{"formula": "TaNaO₂", "sg": "P6₃/mmc", "xc": "r²SCAN", "CBM effective mass [m₀]": 1.30}